{"compound": "tetragonal intermetallic IrPtNiAl₃", "space_group": "P4mm", "method": "PBE", "formation energy [eV per atom]": -0.84}
{"compound": "cubic intermetallic MoAu₇", "space_group": "Fm3̄m", "method": "optB88-vdW", "remark": "doubtful: it includes the strain energy of another functional's geometry", "formation energy [eV per atom]": 0.29}
{"compound": "rhombohedral AsSbSTe₂", "space_group": "R3m", "method": "PBEsol", "formation energy [eV per atom]": 0.03}
{"compound": "Mg2Zn2S3Se", "space_group": "P1", "system": "P1 order with 67% unlike pairs", "method": "PBEsol", "formation energy [eV per atom]": -1.06}